At the DFT-r2SCAN level, a Ga atom (bonded to 4 O; 3.93 Å from the defect) at an O vacancy (charge +2; the missing O was bonded to 1 Ga and 2 Zn; nearest metals Zn at 2.1 Å, Ga at 2.5 Å, Zn at 2.5 Å, Ga at 2.6 Å and Ga at 3.7 Å) in amorphous Ga-Zn mixed oxide with a molar Ga-to-Zn ratio of 1:2 (remark: not checked against measurements; a learned potential made the glass; without the cell's charged background, about 0.2 eV higher per unit of positive charge; with the core hole its sign may differ) shows an initial-state Ga 1s core-level binding energy shift relative to the Ga average in the defect-free film of -0.07 eV and a defect-induced initial-state shift in the Ga 1s binding energy of the same atom of 0.02 eV.
According to DFT-r2SCAN, an O atom (bonded to 1 In, 2 Ga and 1 Zn; 2.55 Å from the defect) at an O vacancy holding two H (charge +2; as one H on metal and a hydroxyl; the missing O was bonded to 2 Ga and 1 Zn; nearest metals Ga at 1.8 Å, Ga at 1.9 Å, Zn at 2.1 Å, Ga at 2.5 Å and Ga at 3.7 Å) in non-crystalline In–Ga–Zn oxide with [In]:[Ga]:[Zn] = 2:1:1 (remark: not checked against measurements; a learned potential made the glass; without the cell's charged background, about 0.2 eV higher per unit of positive charge; with the core hole its sign may differ) has an initial-state O 1s core-level binding energy shift relative to the O average in the defect-free film of 0.52 eV and a defect-induced initial-state shift in the O 1s binding energy of the same atom of 0.16 eV.
According to rev-vdW-DF2, an adlayer of acac on Rh(211) (1.07 nm² cell, acac: acetylacetonate) (remark: a forced packing, past saturation) has a work function at an adsorbate density of 5.6 nm⁻² of 5.08 eV and a mean Bader partial charge summed over each adsorbate, at 5.6 adsorbates per square nanometer of -0.51 e.
According to ωB97M(2)//PBE0-D3(BJ), the gas-phase reaction Ta(NMe2)2 → Ta(NMe2) + NMe2 (remark: not checked against measurements) has a bond-breaking enthalpy at 298 K of 413.3 kJ/mol.
At the r2SCAN+rVV10 level, tetragonal P42/nmc Hf0.5Zr0.5O2 with Gd substituting 6.25% of the cation sites and charge-compensating vacancies on 1.56% of the O sites (clamped to the polar phase's (111) plane at -1% biaxial strain, in its own lowest orientation, one quasi-random Hf15Zr15Gd2O63 cell) (remark: this method missed its lab check) shows an energy above the polar Pca2_1 film of 10.8 meV per formula unit.
According to rev-vdW-DF2 with HSE06 band edges, a magnesium atom occupying a zirconium lattice site in monoclinic zirconia (P2_1/c, no. 14) (with the pure elements as reservoirs) (remark: not checked against measurements) has a defect formation enthalpy with the Fermi energy at midgap of 4.22 eV and a favored charge state for the Fermi level at the gap center of -2 e.
At the harmonic transition-state theory on RPBE//rev-vdW-DF2 level, the reaction SiI* + H* → HI* + Si* on Si-terminated Mo3Si(110) (remark: the path may rise further; only an estimate, as no saddle converged) shows a log10 of the forward rate constant in s⁻¹ at 200 °C, per site at unit coverages of -2.5, a log10 of the forward rate constant in s⁻¹ at 300 °C, per site at unit coverages of 0.4, a log10 of the forward rate constant in s⁻¹ at 400 °C, per site at unit coverages of 2.4 and a log10 kb (s⁻¹ per site, unit coverages) at 300 °C of 6.0.
At the RPBE//r2SCAN+rVV10 level, the etch step HCl(g) → Cl (on 2 Zn) + H (on 1 O) (HCl splitting its H-Cl bond, starting over In and O) on clean amorphous InGaZnO4 surface (1.16 nm² cell) (remark: not checked against measurements; one patch of a glass that a learned potential made) shows an energy change from the separated reactants to the product of -1.83 eV.
At the DFT-HSE06 level, the complex formed by a gallium vacancy and an oxygen atom occupying an arsenic lattice site in zinc-blende gallium arsenide (F-43m, no. 216) (charge -1, spin 1/2, about Cs symmetry, nucleus: As with 3 Ga at 2.43 to 2.47 Å, with the most spin, mean of 2 alike) (remark: the isotropic part lacks core polarization; in a test radical the isotropic part was over 25% off the all-electron value) shows a smallest-magnitude principal value of the ⁷⁵As hyperfine tensor of 321 MHz, an intermediate-magnitude principal value of the ⁷⁵As hyperfine tensor of 326 MHz and a largest-magnitude principal value of the ⁷⁵As hyperfine tensor of 597 MHz.
According to rev-vdW-DF2//r2SCAN+rVV10, the reaction O-H* + GeCl4 → O-GeCl3* + HCl on amorphous Si2N2O surface terminated with 1.7 NH2, 3.4 OH and 3.4 NH groups per nm² (1.18 nm² cell) (remark: not checked against measurements; its edge-sharing tetrahedra may be unusually reactive; one patch of a glass that a learned potential made; the slab has a lower form) has an overall energy change of reaction from isolated reactants to isolated products of -0.02 eV.
According to r2SCAN+rVV10, a bilayer of WSSe (S-W-Se from the bottom) on WSSe (Se-W-S from the bottom) in AbA CbC stacking (sites lettered from the bottom, anions in capitals) (remark: not checked against measurements) has a vacuum-aligned VBM at Γ (upper-side vacuum) of -4.769 eV, a contribution of layer 1 from the bottom to the valence band maximum of 50 %, a contribution of layer 2 from the bottom to the valence band maximum of 50 %, a vacuum-aligned CBM at K (top-side vacuum reference) of -3.472 eV, a layer 1 character of the conduction-band minimum (bottom layer = 1) of 50 % and a layer 2 character of the conduction-band minimum (bottom layer = 1) of 50 %.
At the r2SCAN with HSE06 band edges level, a tungsten atom occupying a boron lattice site in zinc-blende boron phosphide (F-43m, no. 216) (in the growth that favours it most, with chemical potentials relative to the elements of -0.43 eV for W and -0.56 eV for B) (remark: not converged with the cell's size; not checked against measurements) shows a defect formation energy of the +2 charge state for EF at the valence band edge of 5.36 eV, a defect formation energy of the +1 charge state for EF at the valence band edge of 4.87 eV, a defect formation energy of the 0 charge state for EF at the valence band edge of 5.76 eV, a defect formation energy of the -1 charge state for EF at the valence band edge of 7.28 eV and a defect formation enthalpy with the Fermi energy at midgap of 5.76 eV.
According to r2SCAN-D4//ωB97X-D3(BJ), the gas-phase dissociative electron attachment e⁻ + SiF2(NH2)2 → SiF2(NH2)⁻ + NH2 (remark: not checked against measurements) has a thermochemical reaction threshold ΔE(0 K) of 3.26 eV.
According to rev-vdW-DF2, atomic Rh adsorbed on Al/Rh-terminated RhAl(110) (remark: this method missed its lab check) has a formation energy with solid elemental Rh as reference of 1.03 eV.
At the scalar-relativistic r2SCAN level, an isolated neutral Br–Os atom pair (lowest electronic state found, the interaction energy over the bare nuclei's repulsion) (remark: not checked against measurements) shows a screening function at r = 0.35 Å of 0.0829, a screening function at r = 0.4 Å of 0.0649, a screening function at r = 0.45 Å of 0.0516, a screening function at r = 0.5 Å of 0.0409, a screening function at r = 0.6 Å of 0.0257 and a screening function at r = 0.7 Å of 0.0168.
According to PBE0-D3(BJ)//ωB97X-D3(BJ), the gas-phase dissociative electron attachment e⁻ + YOF → YO + F⁻ (remark: not checked against measurements) has a thermochemical reaction threshold ΔE(0 K) of 2.57 eV.